Calculated properties

crystal  symmetry  system  theory  remark  result
La2ScFeO6  #148  at 20 GPa  PBE+U  -  net magnetization 0.50 Bohr magnetons per atom
Cd6ZnS7  #119  -2% biaxial strain in the (110) plane  LDA  -  cell length a 4.042 Å; c 39.36 Å; crystal density 4.985 g/cc; average nearest-neighbour interatomic distance 2.452 Å; distance from cadmium to the closest atom in its first coordination shell 2.485 Å; distance from Cd to its farthest first-shell neighbor 2.488 Å
Rb2BiPb3  #166  on the lattice of K2BiPb3  r2SCAN  -  average nearest-neighbour interatomic distance 3.521 Å; mean distance d_avg of the 16 nearest atoms from the Rb site 3.980 Å
CrTi2TaC4  #65  -1% uniaxial strain along [001]  MACE-MPA-0 (machine-learned potential)  -  ΔE vs. the undeformed cell 1.403 meV/atom; uniaxial stress σ (positive in tension) -4.549 GPa
AgInBi  #44  +1% uniaxial strain along [010]  PBE+D3(BJ)  -  calculated Eg 0.00 eV
In4Ga3P7  R3m  -  PBE  -  hole effective mass (harmonic mean over directions) 0.140 m₀
ordered Al0.125In0.125Ga0.75Sb  #216  -  PBE  -  V/N 30.8 Å3/atom
CsCl-type YMg  -  -  BLYP  -  near-Fermi-level density of states (DOS, window half-width ≈ 0.2 eV) 1.296 states/eV per atom; average electron speed at the Fermi level 2.776 10⁵ m/s
CdGeN2  P3m1  -  RPBE  -  V/N 14.4 Å3/atom
MoC2  #180  -  WC  -  near-Fermi-level density of states (DOS, window half-width ≈ 0.2 eV) 0.342 states/eV per atom
CuCo7  #123  -  r2SCAN  -  near-Fermi-level density of states (DOS, window half-width ≈ 0.2 eV) 0.682 states/eV per atom; spin polarization ratio near the Fermi energy -63.12 %; maximum local spin moment 1.884 μ_B
ordered Si0.5Ge0.5O2  #31  -  MACE-MPA-0+D3(BJ) (machine-learned potential)  -  V/N 8.7 Å3/atom
CaPbTi2S6  P4/mmm  -  PBEsol  -  crystal density 4.308 g/cc; average nearest-neighbour interatomic distance 2.535 Å; cell length a 4.686 Å; c 9.396 Å; mean distance d_avg of the 12 nearest atoms from the Ca site 3.304 Å
SbSeI  #62  -0.5% uniaxial strain along [100]  PBE+D3(BJ)  -  ΔE vs. the undeformed cell 0.075 meV/atom; uniaxial stress σ (positive in tension) -0.139 GPa
TiCrO3  #161  -  LDA  doubtful: it includes the strain energy of another functional's geometry  formation energy -2.80 eV per atom
Mo3Co3Ge2Si  #174  -  PBEsol  -  V/N 12.9 Å3/atom
LiMg2Hg  #225  -  PBE  -  near-Fermi-level density of states (DOS, window half-width ≈ 0.2 eV) 0.258 states/eV per atom; average electron speed at the Fermi level 11.18 10⁵ m/s
NaTlSe2  #119  -  r2SCAN  -  crystal density 6.096 g/cc; average nearest-neighbour interatomic distance 2.960 Å; cell length a 3.324 Å; c 18.99 Å; mean distance d_avg of the 4 nearest atoms from the Na site 2.839 Å
W3MoCrN5  P3m1  -  SevenNet-l3i5 (machine-learned potential)  without LO-TO splitting  highest phonon wavenumber at q = 0 (without LO–TO splitting) 600 cm⁻¹
ordered GaTe0.25Se0.75  #156  +1.6% biaxial strain in the (0001) plane  PBE+D3(BJ)  -  ΔE vs. the undeformed cell 4.048 meV/atom; half-trace of the in-plane stress tensor (compression negative) 1.517 GPa
NbMo3S8  #187  -3% biaxial strain in the (0001) plane  PBE+D3(BJ)  -  near-Fermi-level density of states (DOS, window half-width ≈ 0.4 eV) 0.196 states/eV per atom; ΔE vs. the undeformed cell 29.78 meV/atom; half-trace of the in-plane stress tensor (compression negative) -9.189 GPa
ordered In0.5Ga0.5N  #8  +1.5% uniaxial strain along [001]  PBEsol  -  V/N 13.4 Å3/atom
ZnCdIn4O8  F-43m  -  HSE06@PBE  -  calculated Eg 2.44 eV
Hf3Zr2N5  R-3m  -  PET-OMAD-S (machine-learned potential)  -  formation energy -1.96 eV per atom